Calculated properties

crystal & case & method & remark & result \\
\hline
interstitial H near the SiO$_2$/Si$_{0.75}$Ge$_{0.25}$(110) interface, with Si$_{0.75}$Ge$_{0.25}$ strained to match Si & 0.1 Å into the Si0.75Ge0.25 from interface 2, bonded to 1 O at charge +1, bonded to 1 Si at charge -1 & HISS & one site in one model; its depth differs with its charge; the same calculation in HSE06 missed its lab check & transition level above valence band of Si0.75Ge0.25 (+1/-1) 0.78 eV \\
H_i near the interface of Si$_{0.75}$Ge$_{0.25}$ pseudomorphically grown on Si(001) & 1.3 Å from interface 1 inside Si$_{0.75}$Ge$_{0.25}$, charge-dependent bonding: 2 Si at +1, 1 Si at -1 & HISS & one site in one model; a metastable level in HSE06; its depth differs with its charge; the same calculation in HSE06 missed its lab check & transition level above valence band of Si0.75Ge0.25 (+1/0) 0.94 eV \\
an O vacancy with added H near the interface of HfO2/SiO2 on Si0.75Ge0.25(001) strained to Si & 0.1 Å into the amorphous SiO2 from interface 1, the upper (001) face of Si0.75Ge0.25 against SiO2 & TASK & one site in one model; a metastable level in HSE06; the same calculation in HSE06 missed its lab check & transition level above valence band of Si0.75Ge0.25 (+1/0) 0.55 eV; transition level above valence band of Si0.75Ge0.25 (0/-1) 0.27 eV \\